DFT results

[r²SCAN] MnZn₂(105) surface in I4/mmm, No. 139: surface energy = 1.25 J m⁻²
[r²SCAN] K₂Ba₃Ta₂Re₂O₁₃(010) surface in Cmcm, No. 63: surface energy = 0.45 J m⁻²
[r²SCAN] Ta₂Mn₃Co(0001) surface in R3̄m, No. 166: surface energy = 2.82 J m⁻²
[r²SCAN] Cu2IrMoRe2S8 in I-42m, (100) surface: surface energy = 0.81 J m⁻²